Computed values

Ca2P3Rh3 in Immm, orthorhombic | r²SCAN | enthalpy of formation: -1.09 eV per atom
B4Os4U in I41/acd, tetragonal | r²SCAN | number of electrons in occupied 2p states per B atom: 2.5 | DOS-weighted average of E − E_F over occupied B 2p states: -5.38 eV
Li8SSb2 in Immm, orthorhombic | r²SCAN | electric field gradient V_zz at Sb: -5.47 ×10²¹ V/m² | asymmetry parameter of the electric field gradient at Sb: 0.02 | magnitude of C_Q(Sb): 71.8 MHz | position of the highest-frequency peak in the antimony NQR spectrum: 21.5 MHz | electric field gradient V_zz at S: 2.81 ×10²¹ V/m² | asymmetry parameter of the electric field gradient at S: 0.30
Al3BaIr in Imma, orthorhombic | r²SCAN | first-neighbor distance r(Ir–Al): 2.45 Å | first-neighbor distance r(Ba–Al): 3.43 Å
CaGaGe in Pnma, orthorhombic | r²SCAN | perceptual lightness L*: 77 | colour parameter a*: 0.00 | CIELAB b*: -3 | C* (CIELAB color): 3
Na2CN2 in C2/m | r²SCAN | elastic modulus c44: 15.4 GPa | elastic modulus c55: 23.8 GPa | elastic modulus c66: 31.0 GPa | elastic modulus c15: -2.5 GPa | elastic modulus c25: -0.4 GPa | elastic modulus c35: 31.6 GPa
Mo5PdTa6 in Immm, orthorhombic | r²SCAN | mean Bader charge on tantalum atoms: 0.69 e | mean Bader charge on molybdenum atoms: -0.57 e | mean Bader charge on palladium atoms: -1.29 e
Ti2NbPt in Ama2 | r²SCAN | volume: 16.3 Å³ per atom
Ge6Lu4Zn5 in Cmc21, orthorhombic | r²SCAN | perceptual lightness L*: 78 | colour parameter a*: -1 | CIELAB b*: -1 | C* (CIELAB color): 2
MgCo2Mn2O8 in Imm2 | r²SCAN+U | average electron effective mass: 2.10 mₑ
AgCu4Zr in F-43m, cubic | r²SCAN | number of electrons in occupied 4d states per Zr atom: 3.3 | DOS-weighted average of E − E_F over occupied Zr 4d states: -2.68 eV | number of electrons in occupied 3d states per Cu atom: 9.7 | DOS-weighted average of E − E_F over occupied Cu 3d states: -3.26 eV | number of electrons in occupied 4d states per Ag atom: 9.7 | DOS-weighted average of E − E_F over occupied Ag 4d states: -5.36 eV
K2Ni(CO3)2·4H2O in P21/c, monoclinic | r²SCAN+U+rVV10 shifted to the HSE06 gap | refractive index extrapolated to infinite wavelength: 1.55 | electronic dielectric constant: 2.41 | refractive index n (λ = 589 nm): 1.57 | zero-frequency electronic birefringence Δn(0): 0.062 | optical birefringence at 589 nm: 0.065 | V_d: 69